Computed values

| compound | symmetry | system | method | remark | result | observed |
|---|---|---|---|---|---|---|
| SrPd2InSn | P4/nmm, no. 129 | (100) facet, t_film = 7.0 Å | GGA-PBEsol | - | WF 3.73 eV | - |
| Hf4TiC5 | I4/m | (100) surface, 10.8 Å film | rev-vdW-DF2 | doubtful: it includes the strain energy of another functional's geometry | surface formation energy 2.82 J/m^2 | - |
| MgNi5 | Cmmm, no. 65 | (010) facet, t_film = 10.7 Å | r2SCAN+rVV10 | - | surface formation energy 2.85 J/m^2 | - |
| Cd3Hg3S2Te4 | Pm | Se substituting for Te (site 2 of 4), 1 in 8 | LDA | - | energy of substitution -0.22 eV | - |
| MgTiIrAl | F-43m, no. 216 | (110) facet, t_film = 4.4 Å | r²SCAN | doubtful: the gap is so narrow that the bands may be crossed or inverted | calculated E_g^dir 0.133 eV | - |
| ordered CdSe0.4Te0.6 | Cm, no. 8 | - | r²SCAN | - | calculated largest spacing between adjacent energy levels near the Fermi level 0.941 eV; calculated E_gap (HOMO-LUMO) 0.941 eV | CdSe0.4Te0.6 (alloy): band gap = 1.32 eV (minimum of gap versus composition) |
| Nb3WCo2 | P4/mmm, no. 123 | - | HSE | - | net spin moment 0.57 μB/atom | - |
| GdAgSi | P-62m, no. 189 | (10-10) facet, t_film = 12.1 Å | GGA-PBEsol | - | net spin moment 2.35 μB/atom | - |